DFT results

## C28H20Cl6FeN4 (P-1, No. 2)
r²SCAN+rVV10 results
⟨q_Bader⟩(N): -1.29 e
⟨q_Bader⟩(H): 0.10 e
⟨q_Bader⟩(Fe): 0.84 e
⟨q_Bader⟩(C): 0.13 e
⟨q_Bader⟩(Cl): -0.20 e